First-principles data

When amorphous Ti64Ta31Ge5 oxide is calculated with r²SCAN with HSE06's shift (remark: a learned potential made the glass), the calculated Tauc band gap is 4.13 eV and the refractive index (633 nm) is 2.287.